DFT results

Compound, Space group, System, Functional, Remark, Result
Cu2Ag3Co, "C2/m, No. 12", -, r2SCAN+rVV10, doubtful: it includes the strain energy of another functional's geometry, ΔEf 0.2 eV/atom
MoNbN, "P4/nmm, No. 129", "(100) slab, slab thickness = 7.7 Å", HISS, -, calculated energy band gap 0.0 eV